Computed values

At the r2SCAN on HSE06 geometries level, the titanium-gallium pair (Ti_Hf–Ga_Hf) in ordered Hf₀.₅Zr₀.₅O₂ [Pc, no. 7] (polar orthorhombic phase, Hf and Zr in alternate (001) planes, charge 0, spin 1/2, about C1 symmetry, nucleus: Zr with 7 O at 2.03 to 2.25 Å, 2.18 Å from the atom with the most spin) (remark: not checked against measurements; a lower, rearranged state exists) shows a quadrupole coupling eQVzz/h of ⁹¹Zr of -23.5 MHz.
At the HSE06 level, Cl on O's site next to Sc on Zr's site in monoclinic ZrO2 [P21/c] (charge -1, spin 1/2, on the O site with 3 Zr at a mean 2.09 Å, about C1 symmetry, nucleus: Zr with 7 O at 2.05 to 2.30 Å, 3.29 Å from the atom with the most spin) (remark: not checked against measurements) shows a quadrupole coupling eQVzz/h of ⁹¹Zr of -21.3 MHz and a field-gradient asymmetry η of 0.39.